{"formula": "CH2NH2/Mo(111) adsorption system", "xc": "rev-vdW-DF2", "net Bader charge on the adsorbate [e]": -0.47, "work function change on adsorption (one adsorbate per 1.2 nm²) [eV]": -0.51, "highest harmonic wavenumber of the adsorbate [cm-1]": 3338}
{"formula": "baddeleyite-type HfO2", "case": "oxygen divacancy, ground-state configuration in each charge state", "xc": "HSE06", "remark": "the supercell may bias an open shell's anisotropy; not checked against measurements", "change in formation energy at a hydrostatic volume change of -1.5% (charge -1, Fermi level at the valence band top) [meV]": -39, "change in formation energy at a hydrostatic volume change of +1.5% (charge -1, Fermi level at the valence band top) [meV]": 43, "change in formation energy at -2% biaxial strain in the (001) plane (charge -1, Fermi level at the valence band top) [meV]": 36, "change in formation energy at +2% biaxial strain in the (001) plane (charge -1, Fermi level at the valence band top) [meV]": -76, "change in formation energy at -1% strain under uniaxial stress along [100] (charge -1, Fermi level at the valence band top) [meV]": 53, "change in formation energy at +1% strain under uniaxial stress along [100] (charge -1, Fermi level at the valence band top) [meV]": -56}
{"formula": "amorphous InGaZnO4 (cooled at 270 K/ps)", "case": "O atom (bonded to 4 In at 2.10 to 2.48 Å), defect-free, quenched sample 8", "xc": "r²SCAN with semicore states", "remark": "such values missed their lab check; a learned potential made the glass", "quadrupole coupling C_Q of ¹⁷O [MHz]": -1.53}
{"formula": "clean tungsten (110) surface", "case": "reaction Hf(MeCp)2Me(OMe) → Hf(MeCp)2(OMe)* + Me* (Hf(MeCp)2Me(OMe) = methoxo(methyl)bis(methylcyclopentadienyl)hafnium) at a full inhibitor layer of butanal (bound by butanal → C4H7O* + ½ H2; 4.0 per nm²), less one molecule per cell,, surface cell area 1.48 nm², p = 10 Pa", "xc": "transition-state theory on r²SCAN+rVV10", "remark": "not checked against measurements; from a constrained structure, not a true saddle; the inhibitors move aside, over an unknown barrier; with estimated vibrations", "log10 of the prefactor of the reaction from the adsorbed state in s⁻¹ (250 °C)": 9.7, "log10 of the rate constant of the reaction from the adsorbed state in s⁻¹ (250 °C)": -16.7}